At the DFT-r2SCAN level, cleavage on the (100) plane of Cu3Pd in Pm-3m (L12 structure, cut between atomic planes 1.84 Å apart, with Cu outermost on one side and Cu and Pd on the other) shows a rigid separation energy (at a rigid opening of 1.4 Å) of 2.520 J/m², a rigid separation energy (at a rigid opening of 1.9 Å) of 3.016 J/m², a rigid separation energy (at a rigid opening of 2.6 Å) of 3.343 J/m², a rigid separation energy (at a rigid opening of 3.6 Å) of 3.491 J/m² and a rigid separation energy (rigidly separated, far apart) of 3.531 J/m².

At the DFT-r2SCAN level, an In atom (bonded to 6 O; to 5 O without the defect; 3.93 Å from the defect) at an O vacancy (charge +2; the missing O was bonded to 3 In and 1 Ga; nearest metals In at 2.4 Å, In at 2.4 Å, Ga at 2.5 Å, In at 2.6 Å and Ga at 3.1 Å) in a-In-Ga-O (cation ratio In:Ga = 1:1) (remark: not checked against measurements; a learned potential made the glass; includes a lasting rearrangement of the glass; without the cell's charged background, about 0.2 eV higher per unit of positive charge; with the core hole its sign may differ) shows an initial-state In 1s binding-energy shift (relative to its element's mean in the defect-free film) of 0.20 eV and an initial-state In 1s binding-energy shift (relative to the same atom without the defect) of 0.24 eV.

According to optB88-vdW//rev-vdW-DF2, the elementary step cyclo[C(CH3)CH(O)CHCCH]* → cyclo[C(CH3)CCCHCH(O)]* + H* on the Ir(100) surface (remark: not checked against measurements) has a reaction energy (each species adsorbed separately) of -0.05 eV.

At the RPBE//rev-vdW-DF2 level, the reaction SiClOCH3* → SiOCH3* + Cl* on Si-terminated HfSi(210) (axes b < c < a) shows an activation barrier from the adsorbed reactant of 0.08 eV.

According to rev-vdW-DF2 on r²SCAN+rVV10 geometries, the reaction Si-OH + CH3OH → Si-OCH3 + H2O of one molecule with one Si-OH bond in amorphous SiO2 (OH/Si = 1/6, modeled as Si36O75H6) (attack at Si in 4-fold O coordination, leaving O attached to 1 H and 1 Si with a bond angle of 121°, at one 1.61 Å bond selected for a low-energy TS) (remark: barely checked against measurements; the glass is a bond-switching model; probably about 0.2 eV too low, to judge by coupled cluster on molecules; the highest of 2 saddles; includes a lasting rearrangement of the glass) has a transition-state energy (relative to the free gas and the empty glass) of 0.65 eV.

At the rev-vdW-DF2 level, the band of the symmetric C-H stretch of CH3 bonded to Si (the higher in wavenumber of 2 such; one mode per cell) at the reacting site after the step O-H* + O-SiMe2(NMe2)* → (O)2SiMe2* + HNMe2 (earlier: SiMe2(NMe2)2 binds at O-H and loses NMe2 as HNMe2) on amorphous InGaZnO4 with 6.9 OH per nm² (1.2 nm² cell) (remark: one small patch, and a learned potential made the glass; the product may have lower forms) shows a mean length of the stretching bonds of 1.102 Å.

According to DFT-HSE06, S on Si's site next to S on Si's site in diamond cubic Si in Fd-3m (in its lowest form at each charge) has a lowest principal value of the elastic dipole (positive if it expands the crystal) (charge +2, Fermi level at the valence band top) of -5.8 eV, a middle principal value of the elastic dipole (positive if it expands the crystal) (charge +2, Fermi level at the valence band top) of -5.8 eV and a highest principal value of the elastic dipole (positive if it expands the crystal) (charge +2, Fermi level at the valence band top) of 13.7 eV.

According to DFT-HSE06, the B–Al complex (B(Ga)–Al(Ga)) in gallium nitride (charge +1, spin 1/2, about Cs symmetry, nucleus: N with 1 Al at 1.89 Å and 3 Ga at 1.95 to 1.96 Å, 2.89 Å from the atom with the most spin) has a net p spin on the atom (in its PAW sphere) of 0.030 electrons.

According to r²SCAN on r²SCAN+rVV10 geometries, a Si atom (bonded to 3 H and N, and to O of the surface) of intact adsorbed trisilylamine on clean monoclinic ZrO2(-111) slab (coverage 0.75 × 10¹⁴ cm⁻²) (remark: at best metastable, as a reacted form is lower) has a Bader charge of Si (ground state) of 2.84 e, a Bader charge of Si (with the core hole, counting its charge) of 2.24 e and an adsorbate's gain of Bader electrons with the core hole (which overstates the charge transfer) of 0.34.

According to r²SCAN + T-matrix and Boltzmann transport, As in an interstitial position in beta-gallium oxide in C2/m (1 × 10²⁰ defects per cm³ in the +5 charge state, phonon-carrier scattering not included, axes chosen so that b < c < a) (remark: this method missed its lab check on dopants that give free carriers; the defect's scattering is probably a little low) has a lattice thermal conductivity at 300 K (along a) of 9.59 W/(m K), a lattice thermal conductivity at 300 K (along b) of 13.2 W/(m K) and a lattice thermal conductivity at 300 K (perpendicular to a and b) of 11.9 W/(m K).

At the harmonic transition-state theory on rev-vdW-DF2 level, the reaction AlH3(N(CH3)3)* → AlH2(N(CH3)3)* + H* on Al-terminated RuAl(100) precovered with 1.9 dmbd per nm² (1.61 nm² cell, dmbd: 2,3-dimethylbutadiene) (remark: this method missed its lab check on clean surfaces' barriers; may be too fast, as any rise to the separated fragments isn't counted) shows a log10 of the forward rate constant in s⁻¹ (200 °C) of 1.7, a log10 of the forward rate constant in s⁻¹ (300 °C) of 3.7, a log10 of the forward rate constant in s⁻¹ (400 °C) of 5.2 and a log10 of the reaction probability per collision from the gas (300 °C, if the layer doesn't block it) of 0.0.

According to ωB97M-V/SMD//B3LYP-D4 with no outer waters, [Zn(C6H12NO4)(H2O)2]+ (solvent: water) (distorted octahedral, singlet, ligand bound by 2 alcohol OH, 1 amine N and 1 carboxyl O, protonated at coordinated alcohol O ×2; ligand, in any protonation state: bicinate) has a Wiberg bond order from Zn to the ligand's carboxyl O of 0.14, a Wiberg bond order from Zn to the ligand's amine N of 0.12, a Wiberg bond order from Zn to the ligand's alcohol OH of 0.09, a lowest Wiberg bond order from Zn to water of 0.10 and a highest Wiberg bond order from Zn to water of 0.12.

At the r²SCAN on r²SCAN+rVV10 geometries level, a surface Ge atom (bonded to 2 Si and Ge, and to Ru of the adsorbate; 0.7 Å below the adsorbate-free surface's top heavy atom) beside intact adsorbed Ru(EtCp)2 on Si0.5Ge0.5(100)-p(2×2) (clean, asymmetric-dimer model) (coverage 0.82 × 10¹⁴ cm⁻²) (remark: one random arrangement of the alloy; partly dissociated, with a bond stretched by over 18%) shows a Bader charge of Ge (ground state) of -0.10 e and a Bader charge of Ge (with the core hole, counting its charge) of -0.61 e.

According to RPBE//rev-vdW-DF2, an adlayer of Cp on Al/Cu-terminated θ-CuAl2(101) (supercell area of 1.41 nm²) (remark: not checked against measurements; the surface itself rearranges) has a mean formation energy per adsorbate (5.0 per nm², against CH4(g) and H2(g)) of 7.49 eV.

According to DFT-HSE06, interstitial O near the interface of amorphous ZrO2 on amorphous Al2O3 (2.6 Å into the amorphous Al2O3 from interface 2, bonded to 2 Al + 1 O at charge +2, bonded to 3 Al at charge -2) (remark: one site in one model; this method missed its lab check) has an effective correlation energy U (charge +1) of -0.67 eV.

At the B3LYP-D4/C-PCM with no outer waters level, the aqueous [Sn(NO3)(OH)(H2O)] complex (roughly pyramidal, with the ion at the apex, singlet, ligand bound by 2 O; ligand, in any protonation state: nitrate) shows a shortest bond length from Sn to the ligand's O of 2.361 Å, a longest bond length from Sn to the ligand's O of 2.790 Å, a bond length from Sn to hydroxide of 2.061 Å and a bond length from Sn to water of 2.351 Å.

According to r²SCAN-D4//ωB97X-D3(BJ), gaseous Sc(NH2)(OEt)2 (name: amidodiethoxoscandium) (remark: not checked against measurements) has a vertical ionization energy of 8.29 eV, an adiabatic ionization energy of 7.98 eV, an adiabatic electron affinity of 0.33 eV and an anion vertical detachment energy of 0.48 eV.

At the DD-PBE0 on HSE06 geometries level, the F–Al complex (F(O)–Al(Ti)) in rutile titanium dioxide (charge -1, spin 1/2, about C1 symmetry, nucleus: Ti with 6 O at 1.92 to 2.00 Å, 3.57 Å from the atom with the most spin, mean of 2 alike) (remark: hardly checked against measurements for such a metal; much of the isotropic part may be the PAW potential's error; the orbital term is left out, and may be large) shows an isotropic ⁴⁷Ti hyperfine coupling a of -2.05 MHz.

At the DFT-r2SCAN level, a Zn atom (neighbours O at 1.86, 1.86 and 1.87 Å; nearest metal Zn at 2.93 Å; 2.38 Å from the defect) at an O vacancy (charge +2; the missing O was bonded to 1 Ga and 2 Zn; nearest metals Zn at 2.4 Å, Zn at 2.5 Å, Ga at 3.0 Å, Zn at 3.1 Å and Ga at 3.3 Å) in amorphous In-Ga-Zn oxide (In:Ga:Zn = 1:1:2) (remark: not checked against measurements; a learned potential made the glass; without the cell's charged background, about 0.2 eV higher per unit of positive charge; with the core hole its sign may differ) shows an initial-state Zn 1s binding-energy shift (relative to its element's mean in the defect-free film) of 0.65 eV and an initial-state Zn 1s binding-energy shift (relative to the same atom without the defect) of 1.09 eV.

At the DFT-r2SCAN level, Mn on Ti's site at the top of the slip by 1/3[-12-10] on (10-10) in Ti in P63/mmc (remark: this method probably overstates the magnetism) shows a distance from Mn to its nearest atom (on the site nearest the fault plane) of 2.653 Å and a distance from Mn to its nearest atom (far from the fault) of 2.838 Å.

According to DFT-r2SCAN, W substituting for Ni at the Σ3 (112)[1-10] symmetric tilt grain boundary in CsCl-type NiAl (one solute atom per 0.80 nm²) (remark: not checked against measurements) has a segregation energy from a substitutional site in bulk NiAl (negative if bound) (most stable site) of -0.47 eV.

According to PBE0-D3(BJ)/SMD//B3LYP-D4, the aqueous cleavage of the Si-O bond of Si(OSiH3)(OH)2-OH (a cluster model of SiO2) by HF2⁻ with NH4⁺ (3 further explicit waters, etchant at 1 mol/L, its parts already together, associative path) (remark: this method missed its lab check; the vibrations don't confirm a saddle) has a Gibbs energy of the second transition state relative to the separated reactants (H transfer, 25 °C) of 37.0 kJ/mol.

According to DFT-r2SCAN, a substitutional Zr impurity at the Ni site in orthorhombic dinickel silicide in Pnma (most stable of the symmetry-inequivalent sites, chemical-potential limits from the pure elements or the onset of spontaneous vacancies, other compounds neglected) (remark: not checked against measurements) has a solution energy (Ni-rich, Zr from bulk Zr) of 1.02 eV and a solution energy (Si-rich, Zr from bulk Zr) of 0.23 eV.

At the optB88-vdW//rev-vdW-DF2 level, Si2Cl6(ads) → SiCl2SiCl3(ads) + Cl(ads) on NbSi2(10-12) (Si termination, F precoverage 13.7 nm⁻²) (simulation cell of 1.53 nm² in the surface plane) (remark: the same calculation in rev-vdW-DF2 missed its lab check on clean surfaces' barriers; the surface itself rearranges; may include a further rebuilding of the surface) shows an activation barrier from the adsorbed reactant of 2.03 eV and an energy of the transition state relative to the gas-phase reactant of 1.26 eV.

At the DFT-PBEsol level, wurtzite Al0.75Sc0.25N with Ca on 4.17% of the cation sites and Hf on 4.17% of the cation sites (stress-free, one quasi-random Al32Sc12Hf2Ca2N48 cell, uniform polarization reversal through the layered hexagonal structure) (remark: the same calculation in r2SCAN+rVV10 missed its lab check; real films switch at far lower fields) shows an intrinsic coercive field from the path's steepest slope (forward) of 10.8 MV/cm and an intrinsic coercive field from the path's steepest slope (backward) of 9.1 MV/cm.

At the HSE06 on r²SCAN geometries level, a Zn atom (bonded to 4 O; 3.20 Å from the defect) at interstitial H (charge -1; as H on metal; nearest metals In at 1.8 Å, Zn at 2.5 Å, Zn at 2.6 Å, Zn at 2.7 Å and Zn at 3.2 Å) in a-In-Zn-O (cation ratio In:Zn = 1:3) (remark: such values missed their lab check; a learned potential made the glass; usually not the lowest form at this charge) shows a quadrupole coupling C_Q of ⁶⁷Zn of 19.6 MHz.

According to DFT-r2SCAN, B in an interstitial position in cubic tungsten in Pm-3n (ground-state configuration, B adjacent to 7 W) has a vibrational energy ħω of B in the fixed host (lowest of three modes) of 47 meV, a vibrational energy ħω of B in the fixed host (middle of three modes) of 71 meV and a vibrational energy ħω of B in the fixed host (highest of three modes) of 126 meV.

At the RPBE//rev-vdW-DF2 level, SiHF3* → SiHF2* + F* on Si-terminated ZrSi2(021) (c < a < b) (remark: DFT didn't follow the whole path) shows an activation barrier from the adsorbed reactant of 0.93 eV and an energy of the transition state relative to the gas-phase reactant of 1.00 eV.

At the DFT-HSE06 level, Ir on As's site in alpha-As2Te3 in C2/m (on the 4i site with 6 Te neighbours at a mean 2.87 Å) (remark: a lower state may be missing; this method missed its lab check) shows an only stable charge of 0.00 e.

At the r²SCAN+rVV10//rev-vdW-DF2 level, the reaction Ru(PhEt)(chd)* → Ru(chd)* + PhEt* on Ru(10-15) precovered with 5.9 CO per nm² (1.69 nm² cell, PhEt: ethylbenzene, chd: 1,3-cyclohexadiene) (remark: the same calculation in rev-vdW-DF2 missed its lab check on clean surfaces' barriers; a bond is so stretched that an adsorbate may be little more than its pieces; an adsorbate's ring lies on the surface, and has nearly left its metal) shows an activation barrier from the adsorbed reactant of 0.09 eV.

At the HISS level, a substitutional Pd impurity at the Ga site in CuAu-type As2GaIn (total spin moment of 1 μB in the 0 charge state and 0 μB in the -1 charge state) (remark: such values missed their lab check) shows a vertical emission energy if radiative (electron capture at charge 0) of 0.37 eV, a vertical photoionization energy (electron release from charge -1) of 0.69 eV, a vertical emission energy if radiative (hole capture at charge -1) of 0.25 eV and a vertical photoionization energy (hole release from charge 0) of 0.58 eV.

According to rev-vdW-DF2, the SiHCl3* → SiHCl2* + Cl* step on CoSi2(111) with Si termination and 3.4 EtCp per nm² preadsorbed (supercell area of 1.49 nm²) (remark: the layer has a lower arrangement that the search missed; the barrier may be too high, as the path starts above the reactants' lowest state; the barrier may be too low, as DFT didn't follow the whole path) has a Si-Cl distance in the transition state (breaking bond) of 2.94 Å, a magnitude of the transition state's imaginary frequency (rigid slab) of 92 cm-1, a net Bader charge on the adsorbate in the transition state of -0.73 e and a zero-point correction to the forward barrier of -0.07 eV.